Computed values

A freestanding 1.08 nm (0001) film of Os (space group P6$_{3}$/mmc) (5 atomic planes, ordered array of 7.7 O adatoms per nm² on the upper surface) was studied in r²SCAN (remark: not checked against measurements), where its adsorption energy per O atom relative to ½ O$_{2}$ (negative = bound, no ZPE) equals -2.71 eV.

Within PBEsol on rescaled r2SCAN geometries, a freestanding 2.94 nm (110) film of MoSi$_{2}$ (space group I4/mmm) (13 atomic planes, ordered array of 5.6 O adatoms per nm² on the upper surface) (remark: not checked against measurements) is found to have an adsorption energy per O atom relative to ½ O$_{2}$ (negative = bound, no ZPE) of -3.25 eV.